DFT results

According to PBEsol, monoclinic Zn₄LaNaP₄ (#10) has a me* of 0.27 m_e.
At the PBEsol level, a hexagonal CoRh(112̄0) slab (#187) (5.2 Å slab) (remark: doubtful) shows an electronic DOS in a window of about ±0.2 eV centered on the Fermi energy of 1.451 states/eV per atom and a spin polarization P close to the Fermi level of -38.16 %.
At the PBE level, monoclinic Ta₃ZrC₄ (#11) shows a bulk modulus B of 297 GPa.
At the PBE level, InGa5N6 (P3m1) shows an a-axis lattice constant of 3.276 Å and a c of 16.09 Å.
According to EAM (force field), the (001) surface of TaW2 (Fmmm) (6.7 Å film) has a surface energy of 2.52 J/m2.
According to PET-MAD-S 1.6 (machine-learned potential), orthorhombic Mo₂Nb (#69) has a bulk modulus B of 160 GPa.
According to PBEsol, the (111) surface of PdRu3 (Pm-3m) (17.5 Å film) has an electronic DOS in a window of about ±0.2 eV centered on the Fermi energy of 1.233 states/eV per atom.
According to LDA, a (010) film of CaF2 (about 8 Å thick, with H for the outermost F) has an electron affinity of 2.69 eV.